Calculated properties

| Crystal | Space group | System | Theory | Remark | Result |
|---|---|---|---|---|---|
| Ni segregated to the coincidence interface between Cu(111) and N-terminated wurtzite AlN(000-1) | - | one impurity atom per 0.72 nm², near-coincidence match of 13:9 surface cells, in-plane rotation 13.9°, misfit accommodated by straining AlN -2.2% and -2.2% | GGA-PBEsol | not checked against measurements; an idealized interface, with no sites tried inside the AlN; the cell's two interfaces act on each other across the thin layer | segregation energy from a substitutional site in bulk Cu (negative if bound) (most stable site) -0.05 eV |
| hydrogen at an interstitial site near the junction of orthorhombic-phase HfO2(100) and amorphous Al2O3 | - | d = 3.5 Å from interface 1 into a-Al2O3, bonding: 1 O (q = +1), 2 Al (q = -1) | TASK | one site in one model; its depth differs with its charge; the same calculation in HSE06 missed its lab check | effective correlation energy U (charge 0) -3.63 eV |
| ordered Hf0.5Zr0.5O2 | Pc, no. 7 | Cr-on-Hf substitution, spin magnetic moments of 2 and 3 μB in charge states 0 and -1, respectively | HSE06 + one-dimensional multiphonon theory | the host also self-traps holes; near or past the s-wave limit, so it only shows fast capture; depends on where the coupling is taken; such values missed their lab check badly, and real capture can be far faster | direct multiphonon capture cross-section at 300 K (hole capture at charge -1) 1.9e-14 cm²; direct multiphonon capture cross-section at 150 K (hole capture at charge -1) 2.5e-14 cm²; direct multiphonon capture cross-section at 450 K (hole capture at charge -1) 1.8e-14 cm²; direct multiphonon capture coefficient at 300 K (hole capture at charge -1) 1.4e-07 cm³/s; activation energy of the capture cross-section near 300 K (hole capture at charge -1) -0.01 eV |
| gas-phase reaction SnClI + HI → SnI2 + HCl | - | - | r2SCAN-D4//ωB97X-D3(BJ) | - | reaction enthalpy at 298 K -14.9 kJ/mol |
| Fe5 cluster adsorbed on clean GaAs(110) | - | best structure from the search, no reaction with the substrate | rev-vdW-DF2 | the same calculation in r2SCAN+rVV10 missed its lab check; an atom lies within the surface; a larger cell may hold a lower, longer shape; rests on an intact structure that is metastable against reacting with the surface; the heaped form may be barely stable, or a saddle | energy to detach one atom as an isolated adatom 0.29 eV |
| monoclinic Hf0.5Zr0.5O2 of space group P21/c doped with La at a 6.25% cation-site fraction and Cl at a 3.12% anion-site fraction | - | cell and ions relaxed to zero stress, single Hf15Zr15La2O62Cl2 SQS cell | GGA-PBEsol | not checked against measurements | shortest edge of the pseudocubic cell 5.155 Å; middle edge of the pseudocubic cell 5.283 Å; longest edge of the pseudocubic cell 5.284 Å |
| gaseous RhH(chd) | - | name: (1,3-cyclohexadiene)hydridorhodium | binary-encounter-Bethe (BEB) theory on Hartree-Fock orbitals with an ωB97M-V threshold | not checked against measurements | total electron-impact ionization cross section at 8 eV 0.108 Å² |
| hydrogen adatom on Si-terminated MoSi2(112) (tetragonal) bearing 4.8 preadsorbed hydrogen atoms per square nanometre | - | in-plane cell area 1.65 nm² | rev-vdW-DF2 | - | shortest bond from adsorbate H to surface Mo 1.76 Å; shortest bond from adsorbate H to surface Si 1.87 Å |
| zinc-blende InP | F-43m | C on P's site, charge -1 | HSE06 (partly with r2SCAN force constants) + T-matrix | not checked against measurements; the defect's scattering is probably a little low; a charged defect's resonance can depend on the cell's size | lowest resonant phonon-scattering frequency (sharp or broad, from the scattering phase shifts) 3.1 THz |
| a-In-Zn-O (cation ratio In:Zn = 1:3) | - | In atom (bonded to 5 O and 1 H; to 6 O without the defect; 2.34 Å from the defect) at an O vacancy holding one H (charge +1; as H on metal; the missing O was bonded to 1 In and 3 Zn; nearest metals Zn at 1.8 Å, Zn at 2.0 Å, In at 2.4 Å, Zn at 2.5 Å and Zn at 3.0 Å) | HSE06 on r2SCAN geometries | such values missed their lab check, which had only other elements; a learned potential made the glass | quadrupole coupling C_Q of ¹¹⁵In 191 MHz |
| reaction Ru(CH3)Cp(CO)2* + H* → Ru(CH3)(CO)2* + CpH* on Ru(0001) precovered with 10.1 H per nm² | - | in-plane cell area 1.59 nm² | harmonic transition-state theory on RPBE//rev-vdW-DF2 | the layer rearranges into a higher form than its reference, and a lower one may exist; the search may have missed a lower arrangement of the layer; the path may rise further; only an estimate, as no saddle converged; may be too fast, as any rise to the separated fragments isn't counted | log10 of the forward rate constant in s⁻¹ (200 °C, per site at unit coverages) -13.4; log10 of the forward rate constant in s⁻¹ (300 °C, per site at unit coverages) -8.5; log10 of the forward rate constant in s⁻¹ (400 °C, per site at unit coverages) -5.0 |
| amorphous In-Ga-Zn oxide (In:Ga:Zn = 3:1:1) | - | O atom (of those within 4 Å) whose 1s level changes most at an O vacancy holding one H (charge +1) | r2SCAN ΔSCF | not checked against measurements; a learned potential made the glass; without the cell's charged background, about 0.2 eV higher per unit of positive charge; some sites include a lasting rearrangement of the glass | core-level O 1s binding-energy shift (relative to its element's mean in the defect-free film, mean over 24 sites) 0.13 eV; core-level O 1s binding-energy shift (relative to its element's mean in the defect-free film, lowest of 24 sites) -0.67 eV; core-level O 1s binding-energy shift (relative to its element's mean in the defect-free film, highest of 24 sites) 1.09 eV; core-level O 1s binding-energy shift (relative to its element's mean in the defect-free film, mean over the 5 sites where it's bonded to 2 In and 2 Zn) 0.03 eV; core-level O 1s binding-energy shift (relative to its element's mean in the defect-free film, mean over the 3 sites where it's bonded to 3 In) -0.39 eV; core-level O 1s binding-energy shift (relative to its element's mean in the defect-free film, mean over the 4 sites where it's bonded to 3 In and 1 Ga) 0.58 eV |
| the reaction N2O* → N2* + O* on Mo(110) precovered with 8.9 Cl per nm² | - | 1.12 nm² cell | harmonic transition-state theory on rev-vdW-DF2 | this method missed its lab check on clean surfaces' barriers; the barrier may be far too high, as the path may not begin at the reactant's lowest pose; the layer rearranges into a higher form than its reference, and a lower one may exist | log10 of the reaction probability per collision from the gas (300 °C, if the layer doesn't block it) 0.0 |
| hydrogenated a-Si containing 10 atomic percent hydrogen (represented by H12Si108) | - | reaction Si-Si + CH3OH → Si-OCH3 + H-Si of one molecule with one Si-Si bond, at one 2.36 Å bond picked as typical, with the attacked Si bonded to 4 Si, and the leaving Si to 4 Si at angles of 88°, 102° and 111° to the bond, with the molecule beside it, before it reacts | r2SCAN+rVV10 | a learned potential made the glass | Bader charge of the attacked Si -0.03 e; Bader charge of the leaving Si -0.02 e; Bader charge of the molecule's O -1.18 e; Bader charge of the transferred H 0.59 e |
| single-layer ZrS2 stacked on polar single-layer CuInP2Se6 | - | √3×√3 matched to 1×1, rotated by 30°, polar layer strained for commensurability, going from polar dipole away from ZrS2 to polar dipole toward it | rev-vdW-DF2 | not checked against measurements; rough, as the gap is nearly or fully closed | change in the electrostatic potential step (vacuum above minus below) 0.590 V; change in the valence band offset (ZrS2's edge minus the polar layer's) -0.257 eV; change in the conduction band offset (ZrS2's edge minus the polar layer's) -0.277 eV; change in the mean electrostatic potential at ZrS2's atoms relative to the polar layer's 0.268 V |
| a-In-Zn-O (cation ratio In:Zn = 5:1) | - | mean spectrum of 56 random O atoms, without defects, with a broadening of 1 eV, energy calibration based on the measured peak position of ZnO | r2SCAN with half a core hole | such values missed their lab check; a learned potential made the glass | onset of the O K-edge absorption (where the cross-section reaches 0.25 Mb) 531.28 eV; centroid of the O K-edge absorption (over 528 to 548 eV) 538.38 eV; peak energy of the O K-edge absorption (1st of 2 peaks) 533.5 eV; peak energy of the O K-edge absorption (2nd of 2 peaks) 538.3 eV |
| 5-layer stack of BN in Ab Ba Cb Ba Ab stacking | - | atomic planes listed from the bottom, A/B/C for anions and a/b/c for cations | optB86b-vdW | not checked against measurements; this method probably binds layers somewhat too strongly | interlayer binding energy (per interface) 25.44 meV/Å² |
| α-cristobalite SiO2(101) with a single-silanol density of 4.9 nm⁻² | - | reaction O-Sn(tBu)(NMe2)2* + H2O → O-Sn(tBu)(NMe2)(OH)* + HNMe2 (co-reactant's ligand exchange; following O-H* + Sn(tBu)(NMe2)3 → O-Sn(tBu)(NMe2)2* + HNMe2; the grafted Sn is bonded to one O of the surface), in-plane supercell area of 1.63 nm² | transition-state theory on HSE06-D3(BJ)//r2SCAN+rVV10 with a CCSD(T) cluster correction | r2SCAN+rVV10 missed its lab check on barriers; the products lie above the transition state | log10 of the rate of crossing the barrier in s⁻¹ (from the gas at 1 Torr, per free site, 100 °C) 4.9; log10 of the rate of crossing the barrier in s⁻¹ (from the gas at 1 Torr, per free site, 200 °C) 4.2; log10 of the rate of crossing the barrier in s⁻¹ (from the gas at 1 Torr, per free site, 300 °C) 3.7; log10 of the rate of crossing the barrier in s⁻¹ (from the gas at 1 Torr, per free site, 400 °C) 3.4; log10 of the rate constant of crossing the barrier in s⁻¹ (from the adsorbed state, 100 °C) 6.8; log10 of the rate constant of crossing the barrier in s⁻¹ (from the adsorbed state, 200 °C) 7.9 |
| tetragonal (P42/nmc) Hf0.5Zr0.5O2 with Sc on 12.5% of the cation sites and Mo on 6.25% of the cation sites | - | stress-free, one quasi-random Hf13Zr13Sc4Mo2O64 cell | r²SCAN | the same calculation in r2SCAN+rVV10 missed its lab check | mean static permittivity (at fixed strain) 49.5; lowest principal static permittivity (at fixed strain) 24.9; middle principal static permittivity (at fixed strain) 51.2; highest principal static permittivity (at fixed strain) 72.4 |
| monolayer α-In2Se3-type Al2Se2Te whose planes run Se, Al, Se, Al, Te from the bottom | - | relaxed from polar initial positions, fourfold metal on the lower side, sixfold on the upper | r2SCAN+rVV10 | not checked against measurements | valence band maximum relative to the vacuum above (at Γ) -5.416 eV; conduction band minimum relative to the vacuum above (at Γ) -4.730 eV |
| complex of Ta(CH3O)4(HCHO) with H2O produced in the gas-phase abstraction reaction between Ta(CH3O)5 and OH | - | spin-1/2 state | ωB97M-V//ωB97X-D3(BJ) | not checked against measurements | enthalpy at 298 K relative to the separated reactants -152.2 kJ/mol |
| 3C-SiC | F-43m, no. 216 | O-on-C substitution, spin magnetic moments of 0 and 1 μB in charge states +2 and +1, respectively | HISS | - | mass-weighted displacement ΔQ between the charge states (+2/+1) 0.21 amu^½ Å; largest displacement of an atom between the charge states (+2/+1) 0.01 Å |
| Si | Fd-3m | Mo on Si's site at the Frank partial of interstitial type, Burgers vector 1/3⟨111⟩, line along ⟨110⟩, fault plane (111), core structure: 5/7 ring, with every atom fourfold, one defect per 15.4 Å of line | HSE06 on r2SCAN geometries | the same calculation in r2SCAN missed its lab check | binding energy to the dislocation (positive if they attract, Fermi level 0.19 eV above the valence band) 1.75 eV; binding energy to the dislocation (positive if they attract, Fermi level 0.8 eV above the valence band) 1.59 eV |
| gaseous RuH2(PF3)4 | - | name: dihydridotetrakis(trifluorophosphine)ruthenium | G0W0@ωB97X-D3(BJ)//ωB97X-D3(BJ) | not checked against measurements | binding energy of occupied level 13 (counted from the highest, with levels of like energy grouped) 22.9 eV; binding energy of occupied level 14 (counted from the highest, with levels of like energy grouped) 38.7 eV; binding energy of occupied level 15 (counted from the highest, with levels of like energy grouped) 40.2 eV |
| Si0.5Ge0.5 (100) (2×1) dimer-reconstructed surface, one H per dimer atom, partly F-substituted (0.8 F/nm² in place of H) | - | recoil ejection of SiF from the surface, SiF kicked collectively along the outward normal, 2 Si–Si + 1 Si–Ge bonds to the surface, Si depth 1.57 Å below the top atom, cell area 1.22 nm², 0 K | r2SCAN molecular dynamics | not checked against measurements; a weaker kick sends it skimming sideways, and might free it in the end; the threshold for a recoil of one of its atoms alone could be quite different | threshold recoil energy 8.30 eV; ratio of the threshold recoil energy to the frozen-atom removal energy 1.32 |
| bare Al(111) slab | - | F atom (bonded to Al of the surface; one of 2 alike) of reacted XeF2 (split into Xe (with no bond to the surface) and 2 × F (on Al)), surface concentration Γ = 0.91 nm⁻² | RPBE ΔSCF on r2SCAN+rVV10 geometries | its lab check passed, but had no case like this; other products may be lower | core-level F 1s binding energy (from the Fermi level, calibrated to one measured line) 683.79 eV |
| a-Ga-Zn-O (cation ratio Ga:Zn = 1:2) | - | Zn atom (bonded to 4 O; 3.78 Å from the defect) at interstitial H (charge -1; as a hydroxyl; nearest metals Ga at 2.4 Å, Ga at 2.5 Å, Zn at 2.8 Å, Ga at 2.8 Å and Zn at 3.3 Å) | r²SCAN | such values missed their lab check; a learned potential made the glass; it may ionize in a larger cell; metals trap two of the electrons, and in HSE06 such forms are almost never as stable as charge +1; includes a lasting rearrangement of the glass | quadrupole coupling C_Q of ⁶⁷Zn 17.9 MHz; field-gradient asymmetry η 0.59 |
| splitting of surface-bound Si3H8 into adsorbed SiH3SiH2SiH2 and one hydrogen adatom on the silicon-terminated (10-12) face of NbSi2 precovered with 16.3 fluorine atoms per square nanometer | - | in-plane cell area 1.53 nm² | harmonic transition-state theory on rev-vdW-DF2 | this method missed its lab check on clean surfaces' barriers; the surface itself rearranges; the layer rearranges into a lower form than its reference; it may split as it lands; the layer has a lower arrangement that the search missed; the barrier may be far too high, as the path may not begin at the reactant's lowest pose; counts from the reactant's rearranged layer; the top may be too high, as its layer is in a higher form than the reactant's; may include a further rebuilding of the surface | log10 of the forward rate constant in s⁻¹ (200 °C) -9.8; log10 of the forward rate constant in s⁻¹ (300 °C) -5.8; log10 of the forward rate constant in s⁻¹ (400 °C) -3.0 |
| 5-fold site on the CrF3(01-12) surface | - | reaction CrCl* + F* + SiCl4(g) → CrCl2* + SiFCl3(g) at a top Cr atom (originally bonded to 5 F), surface area of 1.27 nm² per cell | r2SCAN+rVV10 | not checked against measurements; a state may be metastable | reaction energy of the ligand's uptake -0.37 eV |
| bare Nb(110) | - | ordered monolayer of the carboxylic acid C9H18O2 (R-COOH → RCOO* + ½ H2, R = octyl), 5.21 molecules per nm², 2 per cell | rev-vdW-DF2 | this kind of calculation missed its lab check; a carboxylate has bent over, and binds through its carbon too | monolayer thickness (from the uncoated surface's top atom to the molecules', not counting H) 12.1 Å |
| bixbyite In2O3 | - | Mo-on-In substitution adjacent to the F interstitial, charge +1, spin 1/2, on the In site with 6 O at a mean 2.19 Å, about C1 symmetry, nucleus: In with 6 O at 2.12 to 2.25 Å, 3.37 Å from the atom with the most spin | HSE06 | the isotropic part lacks core polarization | isotropic ¹¹⁵In hyperfine coupling a 100 MHz; axial ¹¹⁵In hyperfine coupling b (A∥ = a + 2b) 2.40 MHz |
| bare Cu(111) slab | - | Ti atom (bonded to 4 O) of intact adsorbed Ti(OiPr)4, surface concentration Γ = 0.67 nm⁻² | RPBE ΔSCF on r2SCAN+rVV10 geometries | its lab check passed, but had no case like this; its calibration, in a metal, may not carry over; less sure for a transition metal in a compound | core-level Ti 2p3/2 binding energy (from the Fermi level, calibrated to one measured line) 456.25 eV |